Formula & Symmetry & Theory & Mean atomic volume [Å^3/atom] \\
\hline
monoclinic CuHg$_2$Be$_2$GaTe$_6$ & C2 & r2SCAN+rVV10 & 27.4 \\
monoclinic EuCu$_{11}$SiO$_4$(PO$_4$)$_3$ & Cm & DFT (r2SCAN) & 12.3 \\
orthorhombic WP$_3$ & Pnma & DFT (r2SCAN) & 16.2 \\
monoclinic ZnTeO$_4$ & P2$_1$/c & DFT (r2SCAN) & 11.3 \\